A (0001)-oriented surface of intermetallic Mg3Zr2 (space group No. 166) (12.9 Å thin film) was studied in PBEsol, where its average DOS within approximately ±0.2 eV of the Fermi level equals 1.479 states/eV per atom.
Within r2SCAN, the (001) surface of TaPd3 (space group Pmmn) (9.7 Å film) is found to have an average DOS within approximately ±0.2 eV of the Fermi level of 0.553 states/eV per atom.
Within MS1, intermetallic ScHfCo2 (space group No. 123) is found to have an average DOS within approximately ±0.2 eV of the Fermi level of 0.396 states/eV per atom, a Fermi-surface average of vF of 5.708 10⁵ m/s, a spin polarization near EF of 45.19 % and a maximum local spin moment of 1.219 Bohr magnetons.
A (1 0 0)-oriented surface of palladium platinum germanide PdPtGe (space group No. 129) (3.8 Å thin film) was studied in MS-B86bl (remark: doubtful), where its average DOS within approximately ±0.2 eV of the Fermi level equals 0.406 states/eV per atom.
A (1 1 0)-oriented surface of intermetallic TiV2Cr (space group No. 123) (6.2 Å thin film) was studied in HSE06, where its average DOS within approximately ±0.2 eV of the Fermi level equals 0.727 states/eV per atom.
Within HSEsol, a (0 1 0)-oriented surface of intermetallic CoIn2 (space group No. 70) (9.4 Å thin film) is found to have an average DOS within approximately ±0.2 eV of the Fermi level of 0.271 states/eV per atom, a spin polarization near EF of 21.18 % and a maximum local spin moment of 1.706 Bohr magnetons.
intermetallic Rh4Al (space group No. 87) was studied in EV93, where its average DOS within approximately ±0.2 eV of the Fermi level equals 1.007 states/eV per atom.
The (11-20) surface of CrRh3 (space group P-6m2) (5.3 Å film) was studied in r2SCAN+rVV10, where its average DOS within approximately ±0.2 eV of the Fermi level equals 1.463 states/eV per atom.
Within r2SCAN, a (1 0 0)-oriented surface of magnesium cobalt germanide MgCoGe (space group No. 129) (9.6 Å thin film) is found to have an average DOS within approximately ±0.2 eV of the Fermi level of 0.823 states/eV per atom.
intermetallic MnCoZn2 (space group No. 139) was studied in SOGGA, where its average DOS within approximately ±0.2 eV of the Fermi level equals 0.484 states/eV per atom, its Fermi-surface average of vF equals 4.504 10⁵ m/s, its spin polarization near EF equals -29.99 % and its maximum local spin moment equals 3.320 Bohr magnetons.
the niobium molybdenum oxide NbMoO4 (space group No. 119) was studied in PBEsol, where its average DOS within approximately ±0.2 eV of the Fermi level equals 0.264 states/eV per atom, its G_VRH equals 109.6 GPa, its Young's modulus E in the Hill approximation equals 279.4 GPa, its stiffness matrix element C11 equals 705.8 GPa, its stiffness matrix element C12 equals 98.03 GPa and its stiffness matrix element C13 equals 34.18 GPa.
Within LDA, a (1 0 0)-oriented surface of intermetallic Hf2Ni (space group No. 140) (9.5 Å thin film) is found to have an average DOS within approximately ±0.2 eV of the Fermi level of 1.446 states/eV per atom.
gamma-ZrH (space group P42/mmc) was studied in PBEsol, where its average DOS within approximately ±0.2 eV of the Fermi level equals 0.549 states/eV per atom.
Within r2SCAN, Ni3GeSi (space group No. 187) is found to have an average DOS within approximately ±0.2 eV of the Fermi level of 0.427 states/eV per atom.
A (1 1 0)-oriented surface of zirconium telluride Zr3Te (space group No. 123) (7.8 Å thin film) was studied in SCAN+rVV10, where its average DOS within approximately ±0.2 eV of the Fermi level equals 1.141 states/eV per atom.
Within PBEsol, the titanium chromium nitride TiCrN (space group No. 129) is found to have an average DOS within approximately ±0.2 eV of the Fermi level of 0.605 states/eV per atom, a G_VRH of 167.2 GPa, a Young's modulus E in the Hill approximation of 417.8 GPa, a stiffness matrix element C11 of 505.9 GPa, a stiffness matrix element C12 of 167.3 GPa and a stiffness matrix element C13 of 156.0 GPa.
Within optB88-vdW, a (10-10)-oriented surface of intermetallic PdSn (space group No. 194) (3.5 Å thin film) is found to have an average DOS within approximately ±0.2 eV of the Fermi level of 0.574 states/eV per atom.
Within PBEsol, iridium monosilicide (IrSi) (space group No. 14) is found to have an average DOS within approximately ±0.2 eV of the Fermi level of 0.094 states/eV per atom.
Within PBEsol, a (10-10) film of ZrTiMn4 (about 12 Å thick, with Fe for the outermost Mn) (remark: doubtful) is found to have an average DOS within approximately ±0.2 eV of the Fermi level of 1.262 states/eV per atom, a spin polarization near EF of -5.56 % and a maximum local spin moment of 2.188 Bohr magnetons.
Within WC, a (1 1 0)-oriented surface of intermetallic MgCu5 (space group No. 12) (10.0 Å thin film) is found to have an average DOS within approximately ±0.2 eV of the Fermi level of 0.336 states/eV per atom.
The (110) surface of SrY4In5 (space group P4/mmm) (10.6 Å film) was studied in r2SCAN+SOC, where its average DOS within approximately ±0.2 eV of the Fermi level equals 0.631 states/eV per atom.
The (010) surface of RhGeO4 (space group Cmmm) (12.6 Å film) was studied in vdW-DF3-opt1, where its average DOS within approximately ±0.2 eV of the Fermi level equals 0.506 states/eV per atom.
Within PBEsol, a (1 0 0)-oriented surface of intermetallic TiRuAgAl (space group No. 119) (3.7 Å thin film) (remark: doubtful) is found to have an average DOS within approximately ±0.2 eV of the Fermi level of 0.552 states/eV per atom.
Within r2SCAN, a (3 1 1)-oriented surface of intermetallic CaTl3 (space group No. 221) (8.6 Å thin film) (remark: doubtful) is found to have an average DOS within approximately ±0.2 eV of the Fermi level of 0.488 states/eV per atom.